First-principles data

tetragonal Hg2 P4 Si1 Sn1 [I-4] / r2SCAN meta-GGA / me*: 0.07 m0
monoclinic Pd2 Rb4 S1 Se3 [Cm] / DFT (PBEsol) (remark: doubtful) / me*: 0.62 m0
monoclinic Al1 Ga1 Se3 [Cc] / WC (remark: doubtful) / me*: 0.23 m0
monoclinic Ac1 K2 Lu1 Se4 [P2/m] / r2SCAN meta-GGA (remark: doubtful) / me*: 0.52 m0
Cu3VS2Te2 [Cmm2] / mBEEF (remark: doubtful) / me*: 1.50 m0
Pb3ZnSe4 [P4/mmm] / HISS / me*: 0.36 m0
monoclinic Br2 I4 Rb2 Th1 [C2/m] / r2SCAN meta-GGA (remark: doubtful) / me*: 5.36 m0
trigonal Al2 Se3 Te2 Zn2 [P-3m1] / SCAN / me*: 0.32 m0
cubic Cs3 F1 O4 S1 [P-43m] / MN15-L / me*: 0.51 m0
orthorhombic calcium thioaluminate [Cccm] / r2SCAN meta-GGA / me*: 0.79 m0
AuS2Br [C2221] / r²SCAN+D4 / me*: 0.39 m0
hexagonal Bi1 Li1 Sr1 [P-6m2] / rMS-RPBEl (remark: doubtful: the gap is so narrow that the bands may be inverted) / me*: 0.56 m0
rhombohedral As3 S6 Sc1 [R3m] / rVV10 / me*: 0.23 m0
CsNaIn2Br4 [P2/m] / HSE06 hybrid DFT / me*: 0.47 m0
β-copper aluminum oxide / AM05 / me*: 0.48 m0
rhombohedral Cs1 Ir1 Se2 [R-3m] / DFT (PBEsol) / me*: 0.29 m0
monoclinic Cd4 S3 Se1 Te2 Zn2 [C2] / r2SCAN meta-GGA / me*: 0.12 m0
monoclinic Au1 Br2 Cl1 Cs4 [P2/m] / mBEEF (remark: doubtful) / me*: 0.71 m0
Pb2Zn2Se3Te [C2] / vdW-DF / me*: 0.51 m0
AlInGaBAs4 [Pm] / MS1 / me*: 0.20 m0
PbSi5 [C2/m] / LMBJ (remark: doubtful) / me*: 0.24 m0
Ba2AuAs [R-3m] / DFT (PBEsol) / me*: 0.23 m0
CuAlSeS [Pm] / optPBE-vdW / me*: 0.75 m0
monoclinic Cu1 Ga1 Se1 Te1 [Cc] / DFT (PBEsol) (remark: doubtful: the gap is so narrow that the bands may be inverted) / me*: 0.03 m0